First-principles data

Y at the Σ13 (510)[001] symmetric tilt grain boundary in bcc Mo, one solute atom per 0.76 nm² | DFT-PBEsol (remark: only its sign in r2SCAN was checked against measurements) | Rice-Wang change in the work of separation per solute atom (negative if embrittling) (solute at its most stable site on either fracture surface): -1.43 eV
Al in place of Mo at the coincidence heterointerface of tetragonal MoSi2(110) and pure Ti(0001), one solute atom per 0.71 nm², matched at 4:9 surface cells, rotated by 0.1°, Ti strained by 2.8% and 2.5% | DFT-r2SCAN (remark: this method missed its lab check; an idealized interface, with no sites tried inside the Ti; the conductor would break within itself first) | Rice-Wang change in the work of separation per solute atom (negative if embrittling) (solute on the MoSi2 fracture surface): -0.64 eV | change in the work of separation per area (solute on the MoSi2 fracture surface): -0.14 J/m²
Nb at the Σ13 (31-40)[0001] STGB in hcp Ru, one solute atom per 0.83 nm² | DFT-PBEsol (remark: only its sign in r2SCAN was checked against measurements) | Rice-Wang change in the work of separation per solute atom (negative if embrittling) (solute at its most stable site on either fracture surface): 0.15 eV
interstitial N at the Σ5 (310)[001] symmetric tilt grain boundary in fluorite NiSi2, one solute atom per 0.92 nm² | DFT-r2SCAN (remark: not checked against measurements; may depend strongly on the coverage; the fracture surfaces are metastable; the cut leaves faces that lie above the crystal's plain ones) | Rice-Wang change in the work of separation per solute atom (negative if embrittling) (solute left where the cleavage finds it): 0.29 eV | change in the work of separation per area (solute left where the cleavage finds it): 0.05 J/m² | free-surface segregation energy from an interstitial site in bulk NiSi2 (negative if bound) (solute left where the cleavage finds it): -1.67 eV
Ta at the coincidence interface of Cu(111) with C-terminated 3C-SiC(-1-1-1), one solute atom per 0.72 nm², matched at 13:9 surface cells, rotated by 13.9°, SiC strained by -1.4% and -1.4% | RPBE (remark: the same calculation in r2SCAN missed its lab check; an idealized interface, with no sites tried inside the SiC) | Rice-Wang change in the work of separation per solute atom (negative if embrittling) (solute on the Cu fracture surface): 1.33 eV
Sn at the Rh(111)/TiN(111) coincidence interface with Ti-terminated TiN, one solute atom per 1.00 nm², matched at 16:13 surface cells, rotated by 13.9°, TiN strained by -0.4% and -0.4% | DFT-PBEsol (remark: the same calculation in r2SCAN missed its lab check; an idealized interface, with no sites tried inside the TiN; the conductor would break within itself first) | Rice-Wang change in the work of separation per solute atom (negative if embrittling) (solute on the TiN fracture surface): -0.09 eV
B at the Cu/α-Al2O3 coincidence phase boundary, (111) plane of Cu against the Al-terminated (0001) plane of α-Al2O3, one solute atom per 0.72 nm², matched at 13:4 surface cells, rotated by 13.9°, Al2O3 strained by -4.2% and -4.2% | RPBE (remark: the same calculation in r2SCAN missed its lab check; an idealized interface, with no sites tried inside the Al2O3; the cell's two interfaces act on each other across the thin layer; a lower, rearranged form isn't counted; the fracture surfaces are metastable) | Rice-Wang change in the work of separation per solute atom (negative if embrittling) (solute on the Cu fracture surface): 1.25 eV
Cl substituting for Cu at the metastable form of the coincidence interface of Al-terminated θ-CuAl2(001) with Ta-terminated WC-type TaN(0001), one solute atom per 1.08 nm², matched at 3:15 surface cells, rotated by 15°, TaN strained by 0.1% and -3.7% | DFT-PBEsol (remark: the same calculation in r2SCAN missed its lab check; an idealized interface, with no sites tried inside the TaN; the clean interface may be only metastable; may depend strongly on the coverage; the fracture surfaces are metastable; the conductor would break within itself first) | Rice-Wang change in the work of separation per solute atom (negative if embrittling) (solute on the CuAl2 fracture surface): -3.24 eV